Simulation summary

fcc Cu Σ11 (332)[11̄0] symmetric tilt grain boundary containing S solute, one solute atom per 1.20 nm² by RPBE (remark: the same calculation in r2SCAN missed its lab check) -> impurity segregation energy from substitutional solution in bulk copper, energetically most favourable site (negative if bound) -0.58 eV